Simulation summary

According to PBEsol+DMFT, VW3 (P4/mmm) has a highest long-lived on-site d-electron moment in the paramagnetic (PM) phase of 0.038 μB, a maximum instantaneous local moment of a d shell of 1.781 μB and a m*/m_band of 1.066.

At the PBEsol+DMFT level, BaMoRuAs2 (I-4m2) shows a highest long-lived on-site d-electron moment in the paramagnetic (PM) phase of 0.422 μB, a maximum instantaneous local moment of a d shell of 1.824 μB and a m*/m_band of 1.283.

According to PBEsol+DMFT, Ti4CN2O (P2/m) has a highest long-lived on-site d-electron moment in the paramagnetic (PM) phase of 0.096 μB, a maximum instantaneous local moment of a d shell of 1.463 μB and a m*/m_band of 1.178.

At the PBEsol+DMFT level, CaNi4S6O2 (R-3m) shows a highest long-lived on-site d-electron moment in the paramagnetic (PM) phase of 0.292 μB, a maximum instantaneous local moment of a d shell of 1.180 μB and a m*/m_band of 1.600.

At the PBEsol+DMFT level, inverse Heusler Fe2CoSi (F-43m) shows a highest long-lived on-site d-electron moment in the paramagnetic (PM) phase of 2.435 μB and a maximum instantaneous local moment of a d shell of 2.671 μB.

At the PBEsol+DMFT level, TaMoCN (Pmn21) shows a highest long-lived on-site d-electron moment in the paramagnetic (PM) phase of 0.000 μB, a maximum instantaneous local moment of a d shell of 1.694 μB and a m*/m_band of 1.031.

According to PBEsol+DMFT, LaRu2Al2 (I4/mmm) has a highest long-lived on-site d-electron moment in the paramagnetic (PM) phase of 0.064 μB, a maximum instantaneous local moment of a d shell of 1.414 μB and a m*/m_band of 1.101.

At the PBEsol+DMFT level, L12 MnPt3 (Pm-3m) (+1.6% biaxial strain in the (110) plane, other dimensions held) shows a highest long-lived on-site d-electron moment in the paramagnetic (PM) phase of 4.022 μB and a maximum instantaneous local moment of a d shell of 4.120 μB.

According to PBEsol+DMFT, Ti2Mo (Cmcm) has a highest long-lived on-site d-electron moment in the paramagnetic (PM) phase of 0.179 μB, a maximum instantaneous local moment of a d shell of 1.742 μB and a m*/m_band of 1.165.

According to PBEsol+DMFT, ZrCo2P2 (P-3m1) (+3% uniaxial strain along [11-20], other dimensions held) has a highest long-lived on-site d-electron moment in the paramagnetic (PM) phase of 0.164 μB, a maximum instantaneous local moment of a d shell of 1.396 μB and a m*/m_band of 1.248.

At the PBEsol+DMFT level, Au4Ni3 (I4/mmm) shows a highest long-lived on-site d-electron moment in the paramagnetic (PM) phase of 0.383 μB, a maximum instantaneous local moment of a d shell of 1.022 μB and a m*/m_band of 2.445.

According to PBEsol+DMFT, PdS6F2 (C2/m) has a highest long-lived on-site d-electron moment in the paramagnetic (PM) phase of 0.013 μB and a maximum instantaneous local moment of a d shell of 0.832 μB.

According to PBEsol+DMFT, VNbAs2P2 (Cm) has a highest long-lived on-site d-electron moment in the paramagnetic (PM) phase of 0.081 μB, a maximum instantaneous local moment of a d shell of 1.818 μB and a m*/m_band of 1.122.

According to PBEsol+DMFT, Ta3Pd2 (I4/mmm) (-1% biaxial strain in the (001) plane) has a highest long-lived on-site d-electron moment in the paramagnetic (PM) phase of 0.026 μB, a maximum instantaneous local moment of a d shell of 0.802 μB and a m*/m_band of 1.008.

According to PBEsol+DMFT, SrCoSi (P4/nmm) has a highest long-lived on-site d-electron moment in the paramagnetic (PM) phase of 0.092 μB, a maximum instantaneous local moment of a d shell of 1.347 μB and a m*/m_band of 1.130.

According to PBEsol+DMFT, tetragonal SrCuO2 (+1.2% uniaxial strain along [110]) has a highest long-lived on-site d-electron moment in the paramagnetic (PM) phase of 0.146 μB, a maximum instantaneous local moment of a d shell of 0.743 μB and a m*/m_band of 1.530.

At the PBEsol+DMFT level, Mg3Hf2TiIr3Ga3 (Imm2) shows a highest long-lived on-site d-electron moment in the paramagnetic (PM) phase of 0.000 μB and a maximum instantaneous local moment of a d shell of 1.626 μB.

At the PBEsol+DMFT level, Sr2RuInO6 (Fm-3m) (on the lattice of Sr2RuAlO6) shows a highest long-lived on-site d-electron moment in the paramagnetic (PM) phase of 2.301 μB and a maximum instantaneous local moment of a d shell of 2.626 μB.

At the PBEsol+DMFT level, SbCoF6 (R-3) shows a highest long-lived on-site d-electron moment in the paramagnetic (PM) phase of 2.855 μB and a maximum instantaneous local moment of a d shell of 2.885 μB.

According to PBEsol+DMFT, NbVAu2 (P4/mmm) (-0.75% biaxial strain in the (110) plane) has a highest long-lived on-site d-electron moment in the paramagnetic (PM) phase of 0.898 μB, a maximum instantaneous local moment of a d shell of 2.121 μB and a m*/m_band of 1.586.

According to PBEsol+DMFT, MgCdMo2N4 (P-3m1) (on the lattice of MgZnMo2N4) has a highest long-lived on-site d-electron moment in the paramagnetic (PM) phase of 0.051 μB and a maximum instantaneous local moment of a d shell of 1.650 μB.

According to PBEsol+DMFT, Zr4TiV3As4 (C2/m) has a highest long-lived on-site d-electron moment in the paramagnetic (PM) phase of 0.201 μB, a maximum instantaneous local moment of a d shell of 1.830 μB and a m*/m_band of 1.178.

At the PBEsol+DMFT level, Y3Fe2Hg (P4/mmm) (remark: not the ground state) shows a highest long-lived on-site d-electron moment in the paramagnetic (PM) phase of 1.198 μB, a maximum instantaneous local moment of a d shell of 2.024 μB and a m*/m_band of 2.137.

At the PBEsol+DMFT level, DyCoSi (P4/nmm) shows a highest long-lived on-site d-electron moment in the paramagnetic (PM) phase of 0.221 μB, a maximum instantaneous local moment of a d shell of 1.392 μB and a m*/m_band of 1.183.